DFT results

B3LYP-D4/C-PCM run on the intermediate in the aqueous cleavage of the Ge-Si bond of GeH(GeH3)2-SiH3 (a cluster model of SiGe) by OH⁻, 3 further explicit waters, etchant at 1 mol/L, direct path with no adduct; at this point: with the bond broken and a new group on the center finished: Ge-Si distance (bond to the leaving group) = 4.200 Å, Ge-O distance (new bond) = 1.845 Å, angle between the new bond and the bond to the leaving group = 48 degrees
B3LYP-D4/C-PCM run on third transition state in the aqueous cleavage of the Ge-Si bond of Ge(SiH3)(OH)2-SiH3 (a cluster model of SiGe) by F⁻, 1 further explicit water, etchant at 1 mol/L, associative path; at this point: H transfer finished: Ge-Si distance (bond to the leaving group) = 4.070 Å, magnitude of the imaginary frequency = 1139 cm-1
B3LYP-D4/C-PCM run on TS1 for Ge-Si cleavage of GeH(SiH3)F-SiH3 (SiGe cluster model) by aqueous F⁻, 3 further explicit waters, etchant at 1 mol/L, associative path; at this point: Ge-F forms finished: Ge-Si distance (bond to the leaving group) = 2.394 Å, magnitude of the imaginary frequency = 52 cm-1, Ge-F distance (forming bond) = 3.215 Å, angle between the forming bond and the bond to the leaving group = 64 degrees
B3LYP-D4/C-PCM run on fourth transition state in the aqueous oxidation of the Ge-Si bond of Ge(SiH3)(OH)2-SiH3 (a cluster model of SiGe) by H2O2 with F⁻, 3 further explicit waters, etchant at 1 mol/L, its parts already together, multistep oxidation; at this point: Ge-O forms, O-O breaks and 2 H transfers finished: Ge-Si distance (bond to the leaving group) = 2.997 Å, magnitude of the imaginary frequency = 334 cm-1, Ge-O distance (forming bond) = 2.525 Å, angle between the forming bond and the bond to the leaving group = 35 degrees
ωB97X-D3(BJ) run on gaseous Ge(SiCl3)Cl3, name: trichloro(trichlorosilyl)germane finished: Ge-Si distance = 2.356 Å, Ge-Cl distance (center to ligand) = 2.125 Å, Cl-Ge-Cl angle = 108 degrees, Cl-Ge-Si angle = 111 degrees
B3LYP-D4/C-PCM run on second intermediate in the aqueous cleavage of the Ge-Si bond of Ge(OSiH3)3-SiH3 (a cluster model of SiGe under its native oxide) by OH⁻, 3 further explicit waters, etchant at 1 mol/L, associative path; at this point: with the bond broken and a new group on the center finished: Ge-Si distance (bond to the leaving group) = 3.945 Å
ωB97X-D3(BJ) run on gas-phase silyl group transfer between GeCl4 and SiHCl3 producing GeCl3SiCl3 and HCl finished: Ge-Si distance (new bond in the first product) = 2.35 Å, Ge-Si Mayer bond order (new bond in the first product) = 0.85, Hirshfeld charge on the Ge in the first product = 0.31 e, H-Cl distance (new bond in the second product) = 1.28 Å, H-Cl Mayer bond order (new bond in the second product) = 0.99
B3LYP-D4/C-PCM run on third transition state in the aqueous cleavage of the Ge-Si bond of Ge(SiH3)(OH)2-SiH3 (a cluster model of SiGe) by F⁻ with NH4⁺, 3 further explicit waters, etchant at 1 mol/L, its parts already together, associative path; at this point: 2 H transfers finished: Ge-Si distance (bond to the leaving group) = 4.024 Å, magnitude of the imaginary frequency = 1248 cm-1
B3LYP-D4/C-PCM run on intermediate in the aqueous cleavage of the Ge-Si bond of Ge(OSiH3)2(SiH3)-SiH3 (a cluster model of SiGe under its native oxide) by HF, 3 further explicit waters, etchant at 1 mol/L, associative path; at this point: adduct finished: Ge-Si distance (bond to the leaving group) = 2.388 Å, Ge-F distance (new bond) = 2.157 Å, angle between the new bond and the bond to the leaving group = 82 degrees
B3LYP-D4/C-PCM run on third activated complex of the reaction in which an aqueous OH⁻ ion breaks the germanium–silicon bond of the SiGe model compound Ge(OH)3-SiH3, 3 further explicit waters, etchant at 1 mol/L, associative path; at this point: H transfer finished: Ge-Si distance (bond to the leaving group) = 4.135 Å, magnitude of the imaginary frequency = 1030 cm-1
B3LYP-D4/C-PCM run on third intermediate in the aqueous oxidation of the Ge-Si bond of Ge(OSiH3)3-SiH3 (a cluster model of SiGe under its native oxide) by HO2⁻, 3 further explicit waters, etchant at 1 mol/L, multistep oxidation; at this point: with the bond broken and nothing in its place finished: Ge-Si distance (bond to the leaving group) = 3.926 Å
B3LYP-D4/C-PCM run on the second intermediate in the aqueous cleavage of the Ge-Si bond of GeH(SiH3)F-SiH3 (a cluster model of SiGe) by OH⁻, 3 further explicit waters, etchant at 1 mol/L, associative path; at this point: with the bond broken and a new group on the center finished: Ge-Si distance (bond to the leaving group) = 4.925 Å
B3LYP-D4/C-PCM run on first transition state in the aqueous oxidation of the Ge-Si bond of GeH(GeH3)2-SiH3 (a cluster model of SiGe) by HO2⁻, 3 further explicit waters, etchant at 1 mol/L, multistep oxidation; at this point: Si-O forms finished: Ge-Si distance (bond to the leaving group) = 2.390 Å, magnitude of the imaginary frequency = 73 cm-1
B3LYP-D4/C-PCM run on second transition state in the aqueous cleavage of the Ge-Si bond of Ge(OSiH3)3-SiH3 (a cluster model of SiGe under its native oxide) by OH⁻, 3 further explicit waters, etchant at 1 mol/L, associative path; at this point: Ge-Si breaks finished: Ge-Si distance (bond to the leaving group) = 3.478 Å, magnitude of the imaginary frequency = 109 cm-1
B3LYP-D4/C-PCM run on the second intermediate in the aqueous cleavage of the Ge-Si bond of Ge(OH)2F-SiH3 (a cluster model of SiGe) by F⁻, 3 further explicit waters, etchant at 1 mol/L, associative path; at this point: with the bond broken and a new group on the center finished: Ge-Si distance (bond to the leaving group) = 4.103 Å
B3LYP-D4/C-PCM run on the third transition state in the aqueous cleavage of the Ge-Si bond of GeH(GeH3)(SiH3)-SiH3 (a cluster model of SiGe) by F⁻, 3 further explicit waters, etchant at 1 mol/L, direct path with no adduct; at this point: H transfer finished: Ge-Si distance (bond to the leaving group) = 4.228 Å, magnitude of the imaginary frequency = 1059 cm-1
B3LYP-D4/C-PCM run on second transition state in the aqueous cleavage of the Ge-Si bond of Ge(SiH3)(OH)2-SiH3 (a cluster model of SiGe) by water (helped by F⁻), 3 further explicit waters, etchant at 1 mol/L, associative path; at this point: Ge-Si breaks finished: Ge-Si distance (bond to the leaving group) = 3.302 Å, magnitude of the imaginary frequency = 57 cm-1
B3LYP-D4/C-PCM run on GeH(SiH3)(OH)–SiH3 in an aqueous environment, pre-attack state, target bond denoted by the dash finished: Ge-Si distance (bond to the leaving group) = 2.402 Å
B3LYP-D4/C-PCM run on SiGe cluster model Ge(SiH3)2(OH)-SiH3 in the intermediate state of its Ge–Si bond-breaking reaction with OH⁻ in water, 3 further explicit waters, etchant at 1 mol/L, direct path with no adduct; at this point: with the bond broken and a new group on the center finished: Ge-Si distance (bond to the leaving group) = 4.149 Å
B3LYP-D4/C-PCM run on first transition state in the aqueous cleavage of the Ge-Si bond of GeH2(SiH3)-SiH3 (a cluster model of SiGe) by F⁻ with NH4⁺, 3 further explicit waters, etchant at 1 mol/L, its parts already together, direct path with no adduct; at this point: Ge-F forms, Ge-O forms and Ge-Si breaks finished: Ge-Si distance (bond to the leaving group) = 3.992 Å, magnitude of the imaginary frequency = 71 cm-1
B3LYP-D4/C-PCM run on transition state in the aqueous oxidation of the Ge-Si bond of Ge(SiH3)3-SiH3 (a cluster model of SiGe) by H2O2, 3 further explicit waters, etchant at 1 mol/L, one-step oxidation; at this point: Ge-O forms, Si-O forms, Ge-Si breaks, O-O breaks and 3 H transfers finished: Ge-Si distance (bond to the leaving group) = 2.716 Å, magnitude of the imaginary frequency = 55 cm-1, Ge-O distance (forming bond) = 2.820 Å, angle between the forming bond and the bond to the leaving group = 37 degrees
B3LYP-D4/C-PCM run on first Ge-Si hydrolysis transition state (SiGe cluster model Ge(SiH3)(OH)2-SiH3, aqueous), 3 further explicit waters, in pure water, associative path; at this point: Ge-O forms and 2 H transfers finished: Ge-Si distance (bond to the leaving group) = 2.390 Å, magnitude of the imaginary frequency = 693 cm-1, Ge-O distance (forming bond) = 2.334 Å, angle between the forming bond and the bond to the leaving group = 82 degrees
B3LYP-D4/C-PCM run on second intermediate in the aqueous oxidation of the Ge-Si bond of GeH(SiH3)F-SiH3 (a cluster model of SiGe) by H2O2, 3 further explicit waters, etchant at 1 mol/L, multistep oxidation; at this point: with the bond broken and nothing in its place finished: Ge-Si distance (bond to the leaving group) = 4.859 Å
B3LYP-D4/C-PCM run on intermediate in the aqueous cleavage of the Ge-Si bond of GeH3-SiH3 (a cluster model of SiGe) by water, 3 further explicit waters, in pure water, direct path with no adduct; at this point: with the bond broken and a new group on the center finished: Ge-Si distance (bond to the leaving group) = 4.292 Å, Ge-O distance (new bond) = 1.895 Å, angle between the new bond and the bond to the leaving group = 80 degrees